Calculated properties

## vacancy on the Ga site near the interface of Al2O3 and In0.5Ga0.5As (110), d = 1.0 Å from interface 1 on the In0.5Ga0.5As side, upper In0.5Ga0.5As (110) face contacting Al2O3, 3×As + 1×O coordination
HSE06 results
remark: one site in one model; one charge is only metastable; includes a wider rearrangement of the stack; not converged with the cell's size; this method missed its lab check; includes rebonding
offset ΔQ of the potential energy minima in the configuration coordinate diagram, -1/-3: 24.1 amu^½ Å

## H-terminated Si0.5Ge0.5(100)-(2×1) (one H per dimer atom), C atom (in C2H6Al; bonded to 3 H and Al; one of 2 alike) of the adsorbed product of the step Si-H* + AlMe3 → Si-AlMe2* + CH4, surface concentration Γ = 0.82 nm⁻²
r²SCAN ΔSCF on r²SCAN+rVV10 geometries results
remark: not checked against measurements; one random arrangement of the alloy; the product may have lower forms
C 1s binding energy shift relative to C bonded to 3 H and Al in gas-phase trimethylaluminum: -0.96 eV
initial-state C 1s CLS (ref.: C bonded to 3 H and Al in gas-phase TMA, AlMe3): 0.51 eV
C 1s CLS final-state contribution (ref. C bonded to 3 H and Al, gaseous TMA): -1.47 eV

## aqueous cleavage of the Si-Sb bond of SiH2(OH)-SbH2 (a cluster model of antimony-doped silicon) by F⁻ with NH4⁺, microsolvated by 3 additional H2O, c(preassociated etchant) = 1 mol/L, associative path
B3LYP-D4/C-PCM results
remark: this method missed its lab check; the vibrations don't confirm a saddle
increase in Gibbs energy at 25 °C across the pair of points setting the barrier in ωB97M-V: 46.5 kJ/mol

## Al8SbAs7 [F-43m, cubic], P(i), atomically ordered alloy
HSE06 results
remark: a lower state may be missing; a charge may not be stable; this method missed its lab check
(+/0) level relative to the valence band maximum: 0.81 eV
(+/0) level's depth below the conduction band minimum: 0.85 eV
(0/−) level relative to the valence band maximum: 0.88 eV
(0/−) level's depth below the conduction band minimum: 0.79 eV

## clean Ge(001)-(2×1) apart from the reaction site, reaction CH2CH(CH3)2* → H* + CH2C(CH3)2(g) (β-hydride elimination; the group's β H atom goes to a surface Ge atom that is two bonds from its site) at the two atoms of one dimer (Ge-CH2CH(CH3)2 and Ge-H), cell cross-section 2.56 nm² parallel to the surface
RPBE//r²SCAN+rVV10 results
remark: not checked against measurements
activation barrier: 1.35 eV
reverse barrier from the adsorbed products: 0.50 eV
maximum uphill energy along the full pathway through desorption, from any state to any later one: 1.35 eV

## F-covered α-cristobalite SiO2(101) (4.9 F atoms/nm²), one impact of a neutral 50 eV Ar atom, polar angle 0°, aim 0.1 Å from highest Si, trajectory clearing F at 1.3 Å above the top by 0.72 Å and Si at 0.1 Å below the top by 0.10 Å, T_slab = 0 K, at F_max on the projectile
r²SCAN results
remark: not checked against measurements; one trajectory, not a mean
potential energy referenced to the undisturbed surface and a distant projectile: 14.28 eV

## V_O near the a-HfO2/1L-WSe2 interface, interface 1, depth 2.5 Å into a-HfO2, 3 hafnium neighbors
HSE06+D3(BJ) results
remark: one site in one model; one charge is only metastable; the defect moves or rebonds away from this site; a lower structure may be missing; this method missed its lab check; includes rebonding
offset ΔQ of the potential energy minima in the configuration coordinate diagram, +2/0: 21.0 amu^½ Å

## dissociation of adsorbed SiH2I2 into SiH2I* and I* on Si-terminated TaSi2(10-12) bearing 3.9 N(CH3)2 per nm², 1.53 nm² of surface per periodic cell
harmonic transition-state theory on r²SCAN+rVV10//rev-vdW-DF2 results
remark: the same calculation in rev-vdW-DF2 missed its lab check on clean surfaces' barriers; an adsorbed state may be short-lived; it may split as it lands; the layer rearranges into a higher form than its reference, and a lower one may exist; only an estimate, as no saddle converged
200 °C forward rate constant, log10(k/s⁻¹): 3.9
300 °C forward rate constant, log10(k/s⁻¹): 5.3
400 °C forward rate constant, log10(k/s⁻¹): 6.3

## the reaction Co(CO)4* → Co(CO)3* + CO* on Al/Co-terminated CoAl(110) precovered with 4.4 CO per nm², 0.91 nm² cell
harmonic transition-state theory on optB88-vdW//rev-vdW-DF2 results
remark: the same calculation in rev-vdW-DF2 missed its lab check on clean surfaces' barriers; no saddle, as the path falls straight to the products; may be too fast, as any rise to the separated fragments isn't counted
log10 of the unblocked reaction probability per gas-surface encounter at 300 °C (no blocking by the layer): 0.0

## polar orthorhombic (Pca21) Hf0.5Zr0.5O2 with Sr on 3.12% of the cation sites and W on 3.12% of the cation sites, no applied stress, one quasirandom Hf15Zr15SrWO64 supercell, lowest-energy route found for polarity inversion of 32 f.u., path unconstrained
PBEsol results
remark: not checked against measurements; its saddle is one of uniform reversal
transition-state energy for polarization switching, relative to the initial polar state: 30.5 meV per formula unit

## fragmentation of adsorbed SiH4 into adsorbed SiH3 and one hydrogen adatom on the Si-terminated (112) face of tetragonal WSi2 with silicon predeposited at an areal density of 14.5 atoms/nm², 1.24 nm² of surface per periodic cell
harmonic transition-state theory on rev-vdW-DF2 results
remark: this method missed its lab check on clean surfaces' barriers; the surface itself rearranges; the layer rearranges into a lower form than its reference; the search may have missed a lower arrangement of the layer
log10 of the reaction probability per incident gas molecule at 300 °C: -2.1

## amorphous Ga-Zn oxide (Ga:Zn = 2:1), Ga atom (with a share of the trapped electrons; neighbours O at 1.87, 1.90 and 1.96 Å; nearest metal Zn at 2.71 Å; 2.79 Å from the defect) at interstitial H (charge -1; as a hydroxyl; nearest metals Zn at 2.3 Å, Ga at 2.4 Å, Ga at 2.5 Å, Ga at 2.7 Å and Ga at 2.8 Å)
r²SCAN ΔSCF results
remark: not checked against measurements; a learned potential made the glass; metals trap two of the electrons; includes a lasting rearrangement of the glass; without the cell's charged background, about 0.2 eV higher per unit of positive charge
XPS chemical shift ΔE_b of the Ga 2p level relative to its mean in the defect-free film: -0.25 eV

## cleavage of the Si–Si bond in the Si cluster model Si(SiH3)(OH)2-SiH3 by aqueous OH⁻, 6 additional explicit H₂O, etchant at 1 mol L⁻¹, associative reaction path
ωB97M-V/SMD//B3LYP-D4 results
remark: this method missed its lab check
ΔG of the product complex vs. separated reactants (25 °C): -138.0 kJ/mol

## reaction Al(CH3)2Cl* → Al(CH3)2* + Cl* on Al-terminated θ-CuAl2(001) precovered with 2.2 hfac per nm², 1.83 nm² cell, hfac: hexafluoroacetylacetonate
harmonic transition-state theory on optB88-vdW//rev-vdW-DF2 results
remark: the same calculation in rev-vdW-DF2 missed its lab check on clean surfaces' barriers; the layer has a lower arrangement that the search missed; the surface itself rearranges; counts from the reactant's rearranged layer; the top may be too high, as its layer is in a higher form than the reactant's; the search may have missed a lower arrangement of the layer; any barrier to entering the layer is left out; may be too fast, as any rise to the separated fragments isn't counted
log10 of the unblocked reaction probability per gas-surface encounter at 300 °C (no blocking by the layer): -1.4

## surface reaction N2O_ads → N2_ads + O_ads on Ru(0001) with 5.9 × 10¹⁴ cm⁻² of preadsorbed Cl, 1.02 nm² of surface per periodic cell
RPBE//rev-vdW-DF2 results
remark: not checked against measurements
ΔE of reaction with adsorbates at infinite separation: -2.57 eV

## reaction MoO2(acac)2* → MoO2(CH3C(O)CC(CH3)O)(acac)* + H* on Mo(110) precovered with 24.0 B per nm², 1.75 nm² cell, acac: acetylacetonate
harmonic transition-state theory on optB88-vdW//rev-vdW-DF2 results
remark: the same calculation in rev-vdW-DF2 missed its lab check on clean surfaces' barriers; the barrier may be too high, as the path starts above the reactants' lowest state; the search may have missed a lower arrangement of the layer; may be too fast, as any rise to the separated fragments isn't counted
log10 of the reaction probability per incident gas molecule at 300 °C: 0.0